When tetragonal AgHg₂BSe₄(100) surface in I-4, #82 (11.5 Å film) is calculated with PBEsol, the calculated band gap is 0.5 eV. We ran optB88-vdW on titanium-site indium in monoclinic Ti₂Pd₃ in C2/m, #12 (1 in 12) and found that its near-Fermi-level density of states (DOS, window half-width ≈ 0.4 eV) is 0.814 states/eV per atom. We ran r2SCAN on RhCo5Ni in Cm and found that its near-Fermi-level density of states (DOS, window half-width ≈ 0.4 eV) is 0.910 states/eV per atom, its spin polarization near the Fermi level is -67.26 % and its maximum site-projected spin moment is 1.981 μ_B. When BeCd3Se4 in P-43m is calculated with HSE06, the a is 5.885 Å, the volumetric mass density is 5.394 g/cm3, the mean nearest-neighbour (NN) spacing is 2.417 Å and the average nearest-neighbor distance for selenium atoms is 2.276 Å.